At the LDA level, tetragonal ordered Mg0.5Zn0.5SiSb2 (#82) shows an average electron effective mass of 0.15 m_e.
At the GGA-PBEsol level, tetragonal Ra2SrHf2O7 (#139) shows an average electron effective mass of 0.51 m_e.
According to LAK, tetragonal In2Ga2BAs5 (#119) has an average electron effective mass of 0.07 m_e.
At the LAK level, tetragonal YAlO2S (#99) shows an average electron effective mass of 0.53 m_e.
According to r2SCAN+SOC, trigonal ordered BeZnS1.75Se0.25 (#156) has an average electron effective mass of 0.41 m_e.
According to r²SCAN, Cs2NaInBr2Cl4 (I4/mmm) has an average electron effective mass of 0.43 m_e.
At the r²SCAN level, trigonal Mg2Zn4SeTe5 (#156) shows an average electron effective mass of 0.19 m_e.
At the LMBJ level, rhombohedral ordered Cd0.8Hg0.2S0.8Se0.2 (#160) shows an average electron effective mass of 0.20 m_e.
At the N12 level, hexagonal AuIrO2 (#194) shows an average electron effective mass of 0.61 m_e.
At the GGA-PBEsol level, defect chalcopyrite magnesium gallium selenide shows an average electron effective mass of 0.17 m_e.
At the LDA level, monoclinic Sn3S4Se2 (#8) (remark: doubtful) shows an average electron effective mass of 0.30 m_e.
At the SCAN+rVV10 level, monoclinic Pb5SnTe6 (#12) (remark: doubtful) shows an average electron effective mass of 0.13 m_e.